Simulation summary

Q: What does LDA give for a sheet of PdWO4 in Cmmm (1 layer) (remark: doubtful)?
A: The density of states N(E) averaged over approximately EF ± 0.2 eV is 0.253 states/eV per atom.

Task: estimate the r²SCAN result for a (0001)-oriented W₃Mo surface in R-3m (film 3.7 angstroms in thickness).
Answer: density of states N(E) averaged over approximately EF ± 0.2 eV 0.889 states/eV per atom

Task: estimate the PBEsol result for a (001)-oriented MnP-type nickel monosilicide surface (film 11.2 angstroms in thickness).
Answer: density of states N(E) averaged over approximately EF ± 0.2 eV 0.402 states/eV per atom

Task: estimate the PBEsol result for CsCl-type HfCo (remark: doubtful).
Answer: density of states N(E) averaged over approximately EF ± 0.2 eV 0.961 states/eV per atom, electron spin polarization in an energy window around EF -7.88 % and largest on-site spin moment 0.781 Bohr magnetons

Q: What does PBE give for a (10-11)-oriented hexagonal close-packed rhodium metal surface (film 4.2 angstroms in thickness)?
A: The density of states N(E) averaged over approximately EF ± 0.2 eV is 2.185 states/eV per atom.

Q: What does rev-vdW-DF2 give for a (001)-oriented β-cobalt surface (film 12.1 angstroms in thickness)?
A: The density of states N(E) averaged over approximately EF ± 0.2 eV is 1.184 states/eV per atom, the electron spin polarization in an energy window around EF is -74.53 % and the largest on-site spin moment is 1.794 Bohr magnetons.

Q: What does r²SCAN+rVV10 give for a (110)-oriented HfCoSi surface in F-43m (film 6.1 angstroms in thickness)?
A: The density of states N(E) averaged over approximately EF ± 0.2 eV is 0.713 states/eV per atom, the electron spin polarization in an energy window around EF is 5.05 % and the largest on-site spin moment is 0.126 Bohr magnetons.

Q: What does WC give for hcp Ag in P63/mmc?
A: The density of states N(E) averaged over approximately EF ± 0.2 eV is 0.289 states/eV per atom and the mean Fermi velocity ⟨vF⟩ is 12.99 10⁵ m/s.

Task: estimate the r²SCAN+D3(BJ) result for rhombohedral bismuth (remark: doubtful).
Answer: density of states N(E) averaged over approximately EF ± 0.2 eV 0.026 states/eV per atom

Q: What does PBEsol give for the (100) surface plane of LiFeAs (lithium iron arsenide) in P4/nmm (film 9.3 angstroms in thickness) (remark: doubtful)?
A: The density of states N(E) averaged over approximately EF ± 0.2 eV is 0.925 states/eV per atom.

Task: estimate the r²SCAN result for a (001) film of Ti3O5 (about 10 Å thick, with W for the outermost Ti).
Answer: density of states N(E) averaged over approximately EF ± 0.2 eV 0.470 states/eV per atom

Q: What does PBEsol give for the (001) surface plane of Ni (nickel) (film 12.1 angstroms in thickness)?
A: The density of states N(E) averaged over approximately EF ± 0.2 eV is 1.653 states/eV per atom, the electron spin polarization in an energy window around EF is -79.76 % and the largest on-site spin moment is 0.772 Bohr magnetons.

Task: estimate the PBE result for CuO (copper(II) oxide) in P4₂/mmc.
Answer: density of states N(E) averaged over approximately EF ± 0.2 eV 0.543 states/eV per atom and mean Fermi velocity ⟨vF⟩ 3.040 10⁵ m/s

Q: What does PBE give for the (110) surface plane of potarite (PdHg) (film 10.6 angstroms in thickness)?
A: The density of states N(E) averaged over approximately EF ± 0.2 eV is 0.343 states/eV per atom.

Q: What does rVV10 give for WGe2 in I4/mmm?
A: The density of states N(E) averaged over approximately EF ± 0.2 eV is 0.317 states/eV per atom and the mean Fermi velocity ⟨vF⟩ is 4.647 10⁵ m/s.

Task: estimate the PBE result for IrInBi in F-43m.
Answer: density of states N(E) averaged over approximately EF ± 0.2 eV 0.458 states/eV per atom and mean Fermi velocity ⟨vF⟩ 6.932 10⁵ m/s

Task: estimate the PBE result for the (010) surface of TiNbAl4 in Amm2 (5.9 Å film).
Answer: density of states N(E) averaged over approximately EF ± 0.2 eV 0.767 states/eV per atom

Task: estimate the LDA result for the (110) surface of Ti2CN in P4/mmm (8.6 Å film).
Answer: density of states N(E) averaged over approximately EF ± 0.2 eV 0.271 states/eV per atom

Task: estimate the WC result for the (10-10) surface of RhCo in P63/mmc (4.5 Å film).
Answer: density of states N(E) averaged over approximately EF ± 0.2 eV 1.319 states/eV per atom, electron spin polarization in an energy window around EF -29.62 % and largest on-site spin moment 1.888 Bohr magnetons

Task: estimate the LDA (VWN) result for a (111)-oriented Cu3Au-type VPt₃ surface (film 6.8 angstroms in thickness).
Answer: density of states N(E) averaged over approximately EF ± 0.2 eV 1.291 states/eV per atom, electron spin polarization in an energy window around EF 46.39 % and largest on-site spin moment 1.151 Bohr magnetons

Task: estimate the PBE result for a (11-20)-oriented Si₂CGe surface in P3m1 (film 3.4 angstroms in thickness).
Answer: density of states N(E) averaged over approximately EF ± 0.2 eV 0.105 states/eV per atom

Task: estimate the LDA result for a (110)-oriented AuCu I surface (film 12.0 angstroms in thickness).
Answer: density of states N(E) averaged over approximately EF ± 0.2 eV 0.356 states/eV per atom

Task: estimate the revPBE result for the (110) surface of MoGeSi in I4mm (9.2 Å film).
Answer: density of states N(E) averaged over approximately EF ± 0.2 eV 0.517 states/eV per atom

Task: estimate the PBE result for a (11-20)-oriented film of LaGa₂ (ca. 8 Å thick, outermost gallium exchanged for germanium) (remark: doubtful).
Answer: density of states N(E) averaged over approximately EF ± 0.2 eV 0.504 states/eV per atom

Q: What does LDA give for a two-dimensional (2D) nanosheet of VSnS₂Se₂ in Pm (2-layer slab)?
A: The density of states N(E) averaged over approximately EF ± 0.2 eV is 0.507 states/eV per atom, the electron spin polarization in an energy window around EF is 27.46 % and the largest on-site spin moment is 0.620 Bohr magnetons.

Task: estimate the PBEsol result for Ru₂Pt₂NiAl₅ in P4mm.
Answer: density of states N(E) averaged over approximately EF ± 0.2 eV 0.407 states/eV per atom

Task: estimate the PBEsol result for the (001) surface plane of FeB (iron monoboride) in Pnma (film 5.9 angstroms in thickness).
Answer: density of states N(E) averaged over approximately EF ± 0.2 eV 0.606 states/eV per atom, electron spin polarization in an energy window around EF -51.17 % and largest on-site spin moment 1.906 Bohr magnetons

Task: estimate the LDA result for C40 niobium disilicide.
Answer: density of states N(E) averaged over approximately EF ± 0.2 eV 0.394 states/eV per atom

Q: What does RPBE give for the (110) surface of Li3In in Fm-3m (7.0 Å film) (remark: doubtful)?
A: The density of states N(E) averaged over approximately EF ± 0.2 eV is 0.430 states/eV per atom.

Task: estimate the PBE result for the (100) surface of SrGa4 in I4/mmm (8.8 Å film) (remark: doubtful).
Answer: density of states N(E) averaged over approximately EF ± 0.2 eV 0.380 states/eV per atom

Q: What does PW91 give for a (010)-oriented Ti₂SiGe surface in C2/m (film 7.3 angstroms in thickness)?
A: The density of states N(E) averaged over approximately EF ± 0.2 eV is 0.750 states/eV per atom.

Q: What does PBEsol give for the (10-11) surface plane of GeSb₂Te₄ (GST124) in R-3m (film 7.3 angstroms in thickness)?
A: The density of states N(E) averaged over approximately EF ± 0.2 eV is 0.487 states/eV per atom.